First-principles data

HSE06 hybrid DFT run on Rb4F3Br [Pmmm, orthorhombic] finished: calculated smallest direct gap = 5.740 eV
DFT (PBEsol) run on Al3Co4Ti2 [P-3m1, trigonal] finished: volume = 12 Å³/atom
SevenNet-l3i5 (machine-learned potential) run on Nb9Zr [P4/mmm, tetragonal] finished: volume = 19 Å³/atom
DFT (PBEsol) run on AgYSe2 [C2/m, monoclinic], -1.5% equibiaxial strain in (100) finished: calculated band gap = 1.3 eV
mBEEF run on BiGaSe2Te [P3m1, trigonal], (0001)-plane biaxial strain: +1.6%, cell clamped out of plane finished: density of states within about 0.2 eV of the Fermi level = 0.038 states/eV per atom
mBEEF run on Ti4S4Se3Te [P3m1] finished: density of states within about 0.4 eV of the Fermi level = 0.341 states/eV per atom
WC run on MgCdTe2 [P-4m2] finished: calculated band gap = 1.3 eV
DFT (PBEsol) run on In5AgAuPd5 [Cm, monoclinic] finished: density of states within about 0.4 eV of the Fermi level = 0.382 states/eV per atom
HSE06 hybrid DFT run on Hf4Pt3Ag [Pm] finished: energy of formation = -0.9 eV/atom
PET-OMat-S (machine-learned potential) run on FePb2SbO6 [Fm-3m, cubic] (remark: not the ground state) finished: lowest optical phonon at the zone centre (negative if imaginary) = -129.7 cm⁻¹
BLYP run on CdKCl2Br [P4/mmm, tetragonal] finished: hole mass (harmonic mean over directions) = 1.610 m_e, shear modulus (Hill average) = 10.19 GPa, Young's modulus (Hill average) = 26.92 GPa, elastic constant C11 = 47.05 GPa, elastic constant C12 = 15.22 GPa
HSE06 hybrid DFT run on ordered Ga0.125Al0.875P0.25As0.75 [Pm, monoclinic], +1% equibiaxial strain in (100) finished: longest distance from Ga to its first shell of neighbours = 2.484 Å, strain normal to the (100) plane = -0.757 %
r2SCAN meta-GGA run on Zr3Ti3Sn2Pb [P-62m] finished: volume = 21 Å³/atom
DFT (PBEsol) run on NiCr5Te8 [P2/m, monoclinic], (001)-plane biaxial strain: -1.5%, cell clamped out of plane finished: net moment = 1.0 μB/atom
MACE-MPA-0 (machine-learned potential) run on Al4CuCo5WTi [Pmmm, orthorhombic] finished: lowest optical phonon at the zone centre (negative if imaginary) = -33.95 cm⁻¹
r2SCAN meta-GGA run on PtPd2Tl [P4/mmm], +1.6% biaxial strain in the (001) plane finished: strain normal to the (001) plane = -2.417 %